Calculated properties

monoclinic HfO2 (P21/c), interstitial Ti, net spin 0 μB at charge 0 and 1 μB at charge -1 by hybrid DFT (HSE06) (remark: the spin is unsure; a lower electronic state was found; the host also self-traps holes; such values missed their lab check) → emission linewidth at 0 K for hole capture by the -1 charge state 0.41 eV
4H-SiC, Au dopant on a Si site, on the hexagonal site of Si, net spin 2 μB at charge -1 and 1 μB at charge -2 by HISS (remark: such values missed their lab check) → photoluminescence linewidth at 0 K for recombination of a conduction-band electron with the defect in charge state -1 0.31 eV, emission linewidth at 0 K for hole capture by the -2 charge state 0.31 eV
beta-Si3N4, Pt dopant on a Si site, net spin 1 μB at charge +1 and 0 μB at charge 0 by hybrid DFT (HSE06) (remark: such values missed their lab check) → photoluminescence linewidth at 0 K for recombination of a conduction-band electron with the defect in charge state +1 0.49 eV